Calculated properties

## monoclinic ordered InSe0.5S0.5 in Pm, #6, sheet, layer count 2
PBE+D3(BJ) results
electron affinity: 4.63 eV